Calculations on SiPCl [P1] with revPBE+D3(BJ) yield a calculated widest band gap in the vicinity of the Fermi level of 0.708 eV and a calculated gap between the highest occupied and lowest unoccupied levels of 0.708 eV.
With LDA, we obtain for Ni2InSb [Pmn21] (remark: doubtful: it includes the strain energy of another functional's geometry) an E_form of -0.10 eV per atom.
With revPBE, we obtain for a (0001) film of VSi2 (vanadium disilicide) (~8 Å thick, outermost V replaced by W) a work function of 4.26 eV.
With PBE+D3(BJ), we obtain for TaVMo2O11 [R3m] an atomic volume of 14.9 A^3/atom.
Calculations on a neutral Mg-site vacancy in rutile magnesium difluoride (cell size N_atoms = 24) with r2SCAN (remark: doubtful: the cell, or its vacuum, may be too small for this result) yield a maximum host-atom displacement Δr_max of 0.249 Å.
With optB88-vdW, we obtain for the (110) surface of Li2AgSn [Fm-3m] (9.2 Å film) a work function of 3.79 eV.
With LDA, we obtain for the (001) surface of scheelite-type CaZnF4 (5.6 Å thick) an E_vac − E_CBM of 3.71 eV.
With SevenNet-l3i5 (machine-learned potential), we obtain for ordered Hf0.5Zr0.5N [C2/m] a G_Hill of 131.8 GPa, a Young's modulus E in the Hill approximation of 339.7 GPa, a Hill-averaged Poisson ratio of 0.289, a polycrystalline longitudinal sound velocity of 6.557 km s⁻¹, a v_t (polycrystal) of 3.574 km s⁻¹ and an elastic-constant Debye temperature T_D of 518.7 K.